DFT results

| crystal | system | method | remark | Ge-projected weight of the conduction-band edge [%] | CB edge exchange splitting (minority spin minus majority spin) [eV] |
|---|---|---|---|---|---|
| F-43m AlAs containing 6.8×10²⁰ cm⁻³ of Ge_Al defects (3.12% of Al sites) | periodic array of neutral dopants, at the undoped r2SCAN lattice, no spin-orbit coupling | LAK on r2SCAN geometries | not checked against measurements | 4.2 | 0.022 |